## ZrHfSi2O8 [I-4m2]
HSEsol results
onset of strong absorption (10 per μm): 7.001 eV
reflectance at 589 nm: 9.191 %
refractive index at 589 nm: 1.870
extinction coefficient at 589 nm: 0.000
refractive index at 193 nm: 2.234
extinction coefficient at 193 nm: 0.000

## Zn4STeSe2 [Pm]
HSE06 hybrid DFT results
onset of strong absorption (10 per μm): 3.654 eV
reflectance at 589 nm: 21.97 %
refractive index at 589 nm: 2.764
extinction coefficient at 589 nm: 0.015
refractive index at 193 nm: 3.139
extinction coefficient at 193 nm: 2.510

## ScInCr2O8 [P-3m1]
r2SCANh results
onset of strong absorption (10 per μm): 3.078 eV
reflectance at 589 nm: 16.63 %
refractive index at 589 nm: 2.377
extinction coefficient at 589 nm: 0.000
refractive index at 193 nm: 2.101
extinction coefficient at 193 nm: 1.568

## BiRh4P3S4 [R3]
WC results
onset of strong absorption (10 per μm): 1.427 eV
reflectance at 589 nm: 54.37 %
refractive index at 589 nm: 5.428
extinction coefficient at 589 nm: 2.502
refractive index at 193 nm: 1.628
extinction coefficient at 193 nm: 1.941

## Ag4ZnMgSi2S8 [Amm2]
HSE06 hybrid DFT results
onset of strong absorption (10 per μm): 4.144 eV
reflectance at 589 nm: 16.12 %
refractive index at 589 nm: 2.342
extinction coefficient at 589 nm: 0.000
refractive index at 193 nm: 2.498
extinction coefficient at 193 nm: 1.280

## CuNO3 (cuprous nitrate) [R-3c]
r2SCAN meta-GGA results
onset of strong absorption (10 per μm): 0.876 eV
reflectance at 589 nm: 51.12 %
refractive index at 589 nm: 1.494
extinction coefficient at 589 nm: 2.451
refractive index at 193 nm: 1.582
extinction coefficient at 193 nm: 0.811

## BeCd5S3Te3 [Cm]
r2SCAN50 results
onset of strong absorption (10 per μm): 5.037 eV
reflectance at 589 nm: 14.42 %
refractive index at 589 nm: 2.225
extinction coefficient at 589 nm: 0.000
refractive index at 193 nm: 3.227
extinction coefficient at 193 nm: 0.905

## Li2AgPSe4 [I-42m]
r2SCAN+D4 results
onset of strong absorption (10 per μm): 2.297 eV
reflectance at 589 nm: 26.20 %
refractive index at 589 nm: 3.094
extinction coefficient at 589 nm: 0.096
refractive index at 193 nm: 2.238
extinction coefficient at 193 nm: 0.960

## Pb4Ca2Te3Se3 [Pmmm]
LAK results
onset of strong absorption (10 per μm): 2.175 eV
reflectance at 589 nm: 41.12 %
refractive index at 589 nm: 4.552
extinction coefficient at 589 nm: 0.319
refractive index at 193 nm: 0.835
extinction coefficient at 193 nm: 1.750

## Y2LuScS6 [C2/m]
r2SCAN meta-GGA results
onset of strong absorption (10 per μm): 2.961 eV
reflectance at 589 nm: 25.84 %
refractive index at 589 nm: 3.059
extinction coefficient at 589 nm: 0.154
refractive index at 193 nm: 2.071
extinction coefficient at 193 nm: 1.954

## IrAsSe [P213]
GGA-PBEsol results
onset of strong absorption (10 per μm): 1.977 eV
reflectance at 589 nm: 49.47 %
refractive index at 589 nm: 5.644
extinction coefficient at 589 nm: 0.733
refractive index at 193 nm: 1.837
extinction coefficient at 193 nm: 2.404

## Bi2SrO6 [P-31m], point defect Nb_{Bi}, 25% Nb doping
r2SCAN meta-GGA results
onset of strong absorption (10 per μm): 2.753 eV
reflectance at 589 nm: 16.72 %
refractive index at 589 nm: 2.383
extinction coefficient at 589 nm: 0.022
refractive index at 193 nm: 2.165
extinction coefficient at 193 nm: 0.888

## Li2ZnGeS4 [C2]
DD-RSH-CAM results
onset of strong absorption (10 per μm): 4.985 eV
reflectance at 589 nm: 14.31 %
refractive index at 589 nm: 2.217
extinction coefficient at 589 nm: 0.000
refractive index at 193 nm: 3.142
extinction coefficient at 193 nm: 0.789

## Ba4Si3GeN8 [P-4]
HSE06 hybrid DFT results
onset of strong absorption (10 per μm): 4.098 eV
reflectance at 589 nm: 15.41 %
refractive index at 589 nm: 2.292
extinction coefficient at 589 nm: 0.000
refractive index at 193 nm: 2.695
extinction coefficient at 193 nm: 0.960

## Zn2MgSe2Te [Cm]
PBE0 results
onset of strong absorption (10 per μm): 4.270 eV
reflectance at 589 nm: 17.23 %
refractive index at 589 nm: 2.420
extinction coefficient at 589 nm: 0.000
refractive index at 193 nm: 3.123
extinction coefficient at 193 nm: 1.957

## AlBaSiH [P3m1]
SCAN0 results
onset of strong absorption (10 per μm): 2.495 eV
reflectance at 589 nm: 32.63 %
refractive index at 589 nm: 3.665
extinction coefficient at 589 nm: 0.000
refractive index at 193 nm: 1.305
extinction coefficient at 193 nm: 2.123